Simulation summary

[PBE] H2NiSO5 [C2/c] (remark: doubtful): hole conductivity effective mass (directional harmonic mean) = 4.517 mₑ
[r2SCAN] GeP, sheet, +1% biaxial strain in its plane: hole conductivity effective mass (directional harmonic mean) = 2.338 mₑ, total energy per atom referenced to zero strain = 1.858 meV atom⁻¹, avg. in-plane σ_2D (tension > 0) = 1.043 N/m
[LAK] In5Cl9 [R-3c], +1.2% biaxial strain in the (0001) plane (remark: doubtful): hole conductivity effective mass (directional harmonic mean) = 2.975 mₑ
[PBE+D3(BJ)] Al2Se3 (aluminium selenide) [P-3m1], uniaxial [1-100] strain of +1.6% (remark: doubtful: the gap is so narrow that the bands may be inverted): hole conductivity effective mass (directional harmonic mean) = 0.378 mₑ
[r2SCAN] NaLiIn2Se4 [C222_1]: hole conductivity effective mass (directional harmonic mean) = 0.688 mₑ
[SCAN] cubic SZO [Pm-3m] (remark: doubtful): hole conductivity effective mass (directional harmonic mean) = 1.264 mₑ
[PBE+D3(BJ)] ordered Ga0.5Al1.5O3 [R3], (11-20) biaxial strain, ε = +1.5% (remark: doubtful): hole conductivity effective mass (directional harmonic mean) = 1.733 mₑ
[LDA] Ta2S5 [Pbam] (remark: doubtful): hole conductivity effective mass (directional harmonic mean) = 0.440 mₑ
[PBEsol] defect chalcopyrite mercury gallium selenide, (110) biaxial strain, ε = -1%: hole conductivity effective mass (directional harmonic mean) = 0.208 mₑ, total energy per atom referenced to zero strain = 1.358 meV atom⁻¹, direction-averaged in-plane stress σ_ip (positive for tension) = -0.766 GPa
[PBEsol] CuGaW2O8 [P2]: hole conductivity effective mass (directional harmonic mean) = 3.147 mₑ
[r2SCAN] MgSn2TeO6 [Fm-3m] (remark: doubtful): hole conductivity effective mass (directional harmonic mean) = 0.583 mₑ
[GLLB-SC] SiO2 (silicon dioxide) [Ama2], (100) biaxial strain, ε = +1%: hole conductivity effective mass (directional harmonic mean) = 4.088 mₑ
[LAK] InAl3P2Sb2 [R3m]: hole conductivity effective mass (directional harmonic mean) = 0.266 mₑ
[LDA] GeTi2O6 [C2]: hole conductivity effective mass (directional harmonic mean) = 2.271 mₑ
[LDA] ordered Mg0.6Zn0.4O [R-3m], uniaxial [0001] strain of +3%: hole conductivity effective mass (directional harmonic mean) = 1.143 mₑ
[PBE] Na2PtO6 [R-3], external pressure of 3 GPa (remark: doubtful): hole conductivity effective mass (directional harmonic mean) = 2.338 mₑ
[PBEsol] KMgScN2 [P-4m2], at 3 GPa: hole conductivity effective mass (directional harmonic mean) = 1.679 mₑ
[PBEsol] CdZn5O6 [Pmm2], +1.6% biaxial strain in the (001) plane: hole conductivity effective mass (directional harmonic mean) = 0.243 mₑ
[GFN1-xTB (tight binding)] SnSi4C5 [R3m], +1% biaxial strain in the (0001) plane, other dimensions held: hole conductivity effective mass (directional harmonic mean) = 1.180 mₑ, total energy per atom referenced to zero strain = 3.721 meV atom⁻¹, direction-averaged in-plane stress σ_ip (positive for tension) = 4.983 GPa
[PBEsol] lonsdaleite (carbon), external pressure of 8 GPa: hole conductivity effective mass (directional harmonic mean) = 0.453 mₑ [lab value: C (diamond, Fd-3m) at ambient pressure: hole mass = 1.1 m_e (300 K)]
[r2SCAN] ordered In0.5Al0.5P [R3m]: hole conductivity effective mass (directional harmonic mean) = 0.337 mₑ
[PBE] LiAg3Cl4 [P-43m] (remark: doubtful): hole conductivity effective mass (directional harmonic mean) = 1.475 mₑ
[r2SCAN+SOC] LiGaMo2O8 [P-1], (010) biaxial strain, ε = -3.6%: hole conductivity effective mass (directional harmonic mean) = 5.171 mₑ
[LDA] ordered ZnSe0.5Te0.5 [P3m1] (remark: doubtful: the gap is so narrow that the bands may be inverted): hole conductivity effective mass (directional harmonic mean) = 0.134 mₑ